Calculated properties

compound, symmetry, case, method, result
Hf3NiGe2, Pnma, "(100) slab, 10.6 Å thin film", r²SCAN, work function 4.3 eV
GaAlP2, P21/m, "(001) slab, 19.3 Å thin film", r2SCAN+D4, electron affinity 3.9 eV
palladium phosphide sulfide, P213, "neutral V_S, 24-atom supercell, referenced to the pure elements", GGA-PBEsol, formation energy 2.0 eV
MgZr3, Pmmn, "(100) slab, 10.3 Å thin film", MS-B86bl, density of states within about 0.2 eV of the Fermi level 1.112 states/eV per atom
Mn2CoIn, F-43m, "neutral Mn vacancy (next to 4 Co and 4 Mn), 32-atom cell", PBEsol+DMFT, largest lasting moment of a d shell in the paramagnet 3.272 μB; largest instantaneous moment of a d shell 3.495 μB
CaVF4, I41md, "Br_F (next to 1 Ca and 2 V), 1 in every 16 substituted", RS-DDH, computed widest gap near the Fermi level 5.401 eV; computed gap between filled and empty levels 5.401 eV; net spin moment of the cell 12 μB; largest spin moment on one atom 2.488 μB
Ni6In2BiSb, P-6m2, "neutral Sb_In, 30-atom supercell, referenced to the pure elements", r²SCAN, formation energy -0.2 eV
La3Ti4O12, Amm2, "neutral V_La (site 3 of 3), 38-atom supercell", GGA-PBEsol, density of states within about 0.4 eV of the Fermi level 0.450 states/eV per atom